First-principles data

Q: What does HSE06 give for triclinic CuFO3Ta (P-1)?
A: The high-frequency relative permittivity is 3.70, the real part of the refractive index is 1.92, the optical anisotropy Δn is 0.204, the sub-bandgap reflectance is 0.100 and the electronic polarisability is 8.47 Å³ per formula unit.

Q: What does HSE06 give for tetragonal Cd2GeP4Sn (I-4)?
A: The high-frequency relative permittivity is 9.82, the real part of the refractive index is 3.13, the optical anisotropy Δn is 0.029, the sub-bandgap reflectance is 0.266 and the electronic polarisability is 34.2 Å³ per formula unit.

Q: What does HSE06 give for monoclinic Al2Ge2O7 (C2/m)?
A: The high-frequency relative permittivity is 3.09, the real part of the refractive index is 1.76, the optical anisotropy Δn is 0.045, the sub-bandgap reflectance is 0.075 and the electronic polarisability is 11.5 Å³ per formula unit.

Q: What does HSE06 give for monoclinic B2Na2Se7 (C2/c)?
A: The high-frequency relative permittivity is 5.25, the real part of the refractive index is 2.29, the optical anisotropy Δn is 0.583, the sub-bandgap reflectance is 0.154 and the electronic polarisability is 37.0 Å³ per formula unit.

Q: What does HSE06 give for orthorhombic rubidium guanidinate (Pnma)?
A: The high-frequency relative permittivity is 2.82, the real part of the refractive index is 1.68, the optical anisotropy Δn is 0.124, the sub-bandgap reflectance is 0.064 and the electronic polarisability is 8.00 Å³ per formula unit.

As measured, Ga2S3 (β, monoclinic, Cc) has a size of the birefringence of 0.0239 (single crystal). As measured, Ga2S3 (γ, F-43m) has an electronic permittivity of 5.8 (298 K, infrared reflectivity).
Task: estimate the r2SCAN and r2SCAN+rVV10 result for Ga2S3 (Cm).
Answer: high-frequency relative permittivity 4.93, ionic contribution to the dielectric constant 3.20, real part of the refractive index 2.22, optical anisotropy Δn 0.126, sub-bandgap reflectance 0.143 and electronic polarisability 15.8 Å³ per formula unit

Q: What does r2SCAN and r2SCAN+rVV10 give for rhombohedral AsSbSeSn (R3m) (remark: has imaginary modes)?
A: The high-frequency relative permittivity is 7.75, the real part of the refractive index is 2.78, the optical anisotropy Δn is 0.928, the sub-bandgap reflectance is 0.222, the electronic polarisability is 23.4 Å³ per formula unit and the largest ωLO among the polar modes is 255 cm-1.

Q: What does r2SCAN and r2SCAN+rVV10 give for triclinic In2SSe3Zn (P1)?
A: The high-frequency relative permittivity is 6.55, the ionic contribution to the dielectric constant is 3.34, the real part of the refractive index is 2.56, the optical anisotropy Δn is 0.041, the sub-bandgap reflectance is 0.192 and the electronic polarisability is 28.2 Å³ per formula unit.